DFT results

## reaction Mo(N(CH3)2)2(NH)* + H* → Mo(N(CH3)2)(NH)* + HN(CH3)2* on Mo/N-terminated β-Mo2N(001)
RPBE//rev-vdW-DF2 results
remark: this method puts whole depositions too far uphill
surface reaction energy ΔE, each adsorbate in its own cell: -0.32 eV

## bare Cu(111) surface, reaction Ru(dmbd)(CO)3 → Ru(dmbd)(CO)2* + CO* (Ru(dmbd)(CO)3 = tricarbonyl(2,3-dimethylbutadiene)ruthenium) at a full inhibitor layer of ethanol (bound by EtOH → C2H5O* + ½ H2; 4.7 per nm²), less one molecule per cell,, slab cell with a surface area of 1.48 nm²
optB88-vdW//r2SCAN+rVV10 results
remark: not checked against measurements; an unconfirmed saddle; the inhibitors move aside, over an unknown barrier; the top may be a constrained point on the way into the layer
ETS relative to the separated reactants: 0.20 eV
ETS − EIS, with the adsorbed state as initial state (IS): 1.03 eV

## acetylacetone (enol) adsorbed on a free monolayer of MoS2, coverage 0.72 per nm², intact
r2SCAN+rVV10 results
substrate deformation energy E_def,sub: 0.00 eV
deformation energy of the adsorbate: 0.01 eV
interaction term of the adsorption energy, with adsorbate and surface in their deformed geometries: -0.54 eV
nonlocal vdW term of the adsorption energy: -0.38 eV

## 4H-SiC, fluorine-on-carbon substitution complexed with a silicon vacancy, C at the h site, Si at the k site, total moment 0 μB for q = -1 and 1 μB for q = -2, metastable geometry for q = -2
HISS results
remark: such barriers missed their lab check, and real ones can be far lower
Marcus-theory energy barrier to electron capture, initial charge -1: 0.00 eV
Marcus barrier for hole capture in charge state -2: 2.11 eV

## alpha-Al2O3, bromine-on-oxygen substitution, μ_tot(q = +2) = 1 μB, μ_tot(q = +1) = 0 μB, q = +1 in a metastable atomic configuration
HSE results
remark: one charge is never the lowest (negative U); such values missed their lab check
luminescence band width at 0 K for capture of an electron by the defect with charge +2: 0.70 eV

## InP (F-43m), in tension along [211], other stresses relaxed
RPBE results
remark: the same calculation in r2SCAN missed its lab check
ideal tensile strength σ_ideal at the first Cauchy stress maximum: 9.59 GPa

## intermetallic Al3Sc (Pm-3m, cubic), vacancy-mediated copper diffusion, Al-substitutional, in a pair with V_Al, rich limits at Δμi = 0 or zero vacancy formation energy, whichever is reached first, without other compounds
RPBE on r2SCAN geometries results
remark: the same calculation in r2SCAN missed its lab check; diffusion in real samples may be far faster
activation energy for diffusion including vacancy formation in the aluminum-rich limit: 2.42 eV
activation energy for diffusion including vacancy formation in the scandium-rich limit: 1.83 eV

## SiH3 adsorbed on Rh(111) with an Cl precoverage of 4.0 nm⁻², lateral cell area: 1.01 nm²
rev-vdW-DF2 results
remark: this method missed its lab check on clean surfaces; an adsorbed state may be short-lived
energy of formation from SiH4(g) and H2(g): -1.94 eV

## the reaction SiClI* → SiI* + Cl* on Si-terminated TaSi2(10-12)
r2SCAN+rVV10//rev-vdW-DF2 results
remark: the same calculation in rev-vdW-DF2 missed its lab check
activation energy from the adsorbed reactant: 0.44 eV

## gaseous FeI(CO)2⁻, triplet, anion of: dicarbonyliodoiron
ωB97X-D3(BJ) results
Hirshfeld charge on Fe: -0.04 e
Hirshfeld charge on I: -0.45 e
Hirshfeld group charge per coordinated carbonyl: -0.26 e
Hirshfeld spin density on Fe: 2.36
Hirshfeld spin density on I: 0.09
sum of the C and O Hirshfeld spin populations in each carbonyl ligand: -0.22

## first transition state in the aqueous cleavage of the Si-N bond of Si(NHSiH3)2(NH2)-NH2 (a cluster model of silicon nitride) by F⁻, 3 further explicit waters, etchant at 1 mol/L, associative path; at this point: Si-F forms
B3LYP-D4/C-PCM results
Si-N bond distance (bond to the leaving group): 1.733 Å
imaginary frequency magnitude: 125 cm⁻¹
silicon–fluorine separation along the forming bond: 2.206 Å
∠(incoming group···central atom–leaving group): 82 °

## the aqueous cleavage of the Si-O bond of Si(OH)3-OSiH3 (a cluster model of SiO2) by water (helped by NH4⁺), 3 further explicit waters, etchant at 1 mol/L, associative path
ωB97M-V/SMD//B3LYP-D4 results
remark: this method missed its lab check; the change with temperature is unreliable
Δ‡G at 80 °C (greatest increase from the reactants or any preceding local minimum): 99.4 kJ/mol
base-10 logarithm of the per-bond Eyring rate in s⁻¹ at 80 °C and an etchant concentration of 1 mol L⁻¹: -1.8